First-principles data

- 1T-tungsten disulfide [P3̄m1]: vdW-DF2 N(E) within ~0.4 eV of E_F 0.518 states/eV per atom, frequency of the highest optical mode at Γ in the computed cell 347.6 cm⁻¹
- In₄SbN₃ [P4̄3m]: LDA N(E) within ~0.4 eV of E_F 0.365 states/eV per atom, E_mix (ref. InSb and InN, both F4̄3m) 317.6 meV per atom